Formula & Case & Functional & Remark & Result \\
\hline
interstitial H near the a-HfO2/a-SiO2 interface & 0.5 Å into the amorphous SiO2 from interface 2, bonded to 1 O at charge +1, bonded to 1 Si at charge -1 & r2SCAN & one site in one model; the H stays a proton, with its electrons on the stack's own atoms; the same calculation in HSE06 missed its lab check & spacing of the (q/q−1) and (q+1/q) charge transition levels, U_eff = ε(q/q−1) − ε(q+1/q), at q = 0 -3.01 eV \\
isolated neutral Xe–W atom pair & lowest electronic state found, head-on collision, by centre-of-mass energy & scalar-relativistic r2SCAN & not checked against measurements & r_min at 300 eV 1.016 Å; r_min at 1000 eV 0.756 Å; r_min at 3000 eV 0.556 Å \\
N at a subsurface interstitial site of Ir(111) & the most weakly bound atom of an adsorbed layer of 5.2 N atoms/nm² (3 per cell), with the others left on the surface, most stable site 2.15 to 4.3 Å deep & rev-vdW-DF2 & this method missed its lab check on pure metals; reference state: metastable, as a structure with two adatoms bonded lies lower & energy relative to the N adatom 2.69 eV \\
an adatom of Na on free-standing monolayer 1T-PtSe2 & - & HSE06 & such sites, shapes and spins missed their lab check & overall spin moment when the charge is +1 0.0 Bohr magnetons; distance from Na to the nearest Se atom, charge state q = +1 2.99 Å; Na height above the top atomic layer in charge state +1 2.09 Å; Bader charge of the Na atom in charge state +1 0.90 e; overall spin moment when the charge is 0 1 Bohr magnetons; distance from Na to the nearest Se atom, charge state q = 0 2.93 Å \\